compound  symmetry  system  theory  density of states N(E) averaged over approximately E$_F$ ± 0.4 eV [states/eV per atom]  largest on-site spin moment [μB]
CrCuSe$_4$  P2/m  lattice parameters set to CrAuSe$_4$ values  LDA  0.415  2.721